crystal & symmetry & system & functional & result & experiment \\
\hline
K$_{2}$MnVF$_{6}$ & Fm-3m, cubic & - & r2SCAN & calculated VBM–CBM gap 1.81 eV & - \\
NaLi$_{2}$AlF$_{6}$ & I4$_{1}$/acd, tetragonal & - & PBE0 & calculated VBM–CBM gap 10.41 eV & - \\
MnAlSi & Fdd2, orthorhombic & NSP calculation & r2SCAN & E$_{form}$ -0.23 eV per atom & - \\
CuMn(CO$_{3}$)$_{2}$ & P-1, triclinic & start: r²SCAN & spin-polarised G0W0 from r²SCAN (with PBE+U's spin-orbit coupling added) & E$_{g}$ (r²SCAN+G₀W₀+SOC) 2.05 eV; splitting between majority- and minority-spin CBMs in r²SCAN-based G0W0 with spin-orbit interaction 2.88 eV; E(lowest empty d) − E$_{CBM}$ (G₀W₀/r²SCAN + SOC) 0.00 eV & - \\
iron(III) oxide (Fe$_{2}$O$_{3}$) & Pnma, orthorhombic & - & r²SCAN+U+rVV10 & magnetic moment per atom 0.00 μB per atom & Fe2O3 (γ, Fd-3m): saturation moment per atom 0.49 μB (approximate) \\
HfNb2Sn & P42/mmc & - & PBE & G-modulus 36 GPa; elastic modulus 100 GPa & - \\
La2Mg3N4 & P-3m1 & - & r2SCAN & V/N 15.5 Å³/atom & - \\
NaCuMgTe$_{2}$ & R3m, rhombohedral & - & r2SCAN & V/N 27.7 Å³/atom & - \\
MgAuIn & P-62m, hexagonal & - & PBE & E$_{form}$ -0.38 eV per atom & - \\
Na$_{3}$LaBr$_{6}$ & R-3, rhombohedral & - & HSE06 & calculated minimum direct band gap 5.83 eV & - \\
NaCuSiF6 & P-31c & - & r2SCAN & crystal density 3.49 g/cm^3; energy above the convex hull of competing phases 87 meV atom⁻¹; E$_{coh}$ 4.49 eV per atom & - \\
BC & P6$_{3}$mc, hexagonal & - & PBE & E$_{form}$ 0.50 eV per atom & - \\